{"compound": "Cd₅S₄Se", "space_group": "I4/m", "system": "uniaxial [001] strain of +1%", "method": "DFT-PBEsol", "elastic strain energy [meV per atom]": 0.595, "uniaxial normal stress (compression negative) [GPa]": 1.082}
{"compound": "Ba3CaAg4Se2Te2F4", "space_group": "I4mm", "system": "+1.6% biaxial strain in the (001) plane", "method": "SCAN+rVV10", "elastic strain energy [meV per atom]": 1.954, "avg. in-plane stress (+ = tension) [GPa]": 0.892}
{"compound": "Ag₂PdO₂", "space_group": "Immm", "system": "-1% (010) biaxial strain", "method": "DFT-PBEsol", "elastic strain energy [meV per atom]": 1.362, "avg. in-plane stress (+ = tension) [GPa]": -1.519}
{"compound": "AgCdAlTe₃", "space_group": "Cm", "system": "under biaxial strain of +1.6% in the (001) plane, other dimensions fixed", "method": "DFT (r2SCAN)", "elastic strain energy [meV per atom]": 4.634, "avg. in-plane stress (+ = tension) [GPa]": 1.464}
{"compound": "η-AuSn₄", "space_group": "Ccce", "system": "under +4.5% shear between [100] and [010]", "method": "PET-OMAD-S (machine-learned potential)", "elastic strain energy [meV per atom]": 1.152, "stress in shear [GPa]": 0.323}
{"compound": "PbSnTe₂", "space_group": "P4/mmm", "system": "under biaxial strain of -2.25% in the (001) plane, other dimensions fixed", "method": "PET-MAD-S 1.6 (machine-learned potential)", "elastic strain energy [meV per atom]": 12.42, "avg. in-plane stress (+ = tension) [GPa]": -2.812}
{"compound": "CaPdP", "space_group": "P6₃/mmc", "system": "+2% (10-10) biaxial strain", "method": "PET-OMat-S (machine-learned potential)", "elastic strain energy [meV per atom]": 4.176, "avg. in-plane stress (+ = tension) [GPa]": 1.615}
{"compound": "In₃Ga₂BSb₆", "space_group": "P3m1", "system": "+2% (11-20) biaxial strain", "method": "PET-OMat-S (machine-learned potential)", "elastic strain energy [meV per atom]": 6.053, "avg. in-plane stress (+ = tension) [GPa]": 1.523}
{"compound": "Nb₃TeI₇", "space_group": "P3m1", "system": "uniaxial [11-20] strain of +1.6%", "method": "PET-OMAD-S+D3(BJ) (machine-learned potential)", "elastic strain energy [meV per atom]": 1.827, "uniaxial normal stress (compression negative) [GPa]": 1.225}
{"compound": "Ti₈Al₄CN₃", "space_group": "P-3m1", "system": "uniaxial [1-100] strain of -1%", "method": "PET-MAD-S 1.6 (machine-learned potential)", "elastic strain energy [meV per atom]": 1.122, "uniaxial normal stress (compression negative) [GPa]": -2.719}
{"compound": "TaNb₃AsP₃", "space_group": "Cm", "system": "under biaxial strain of -4.5% in the (001) plane, other dimensions fixed", "method": "PET-MAD-S 1.6 (machine-learned potential)", "elastic strain energy [meV per atom]": 86.92, "avg. in-plane stress (+ = tension) [GPa]": -21.15}
{"compound": "Sc₂TeS", "space_group": "R3m", "system": "+1% (10-10) biaxial strain", "method": "DFT-PBEsol", "elastic strain energy [meV per atom]": 2.173, "avg. in-plane stress (+ = tension) [GPa]": 1.760}
{"compound": "triclinic Ag₂Mo₂O₇", "system": "-1% (100) biaxial strain", "method": "r2SCAN+rVV10", "elastic strain energy [meV per atom]": 0.759, "avg. in-plane stress (+ = tension) [GPa]": -0.902}
{"compound": "CuAg5", "space_group": "Cmmm", "system": "+3% biaxial strain in the (001) plane, other dimensions held", "method": "DFT (r2SCAN)", "elastic strain energy [meV per atom]": 18.36, "avg. in-plane stress (+ = tension) [GPa]": 5.549}
{"compound": "BaSrTiRuO6", "space_group": "F-43m", "system": "+3% uniaxial strain along [111]", "method": "PET-OMat-S (machine-learned potential)", "elastic strain energy [meV per atom]": 7.906, "uniaxial normal stress (compression negative) [GPa]": 6.605}
{"compound": "Ag₂CuAl₅", "space_group": "Cmmm", "system": "under biaxial strain of -2.25% in the (010) plane, other dimensions fixed", "method": "DFT (r2SCAN)", "remark": "doubtful", "elastic strain energy [meV per atom]": 13.95}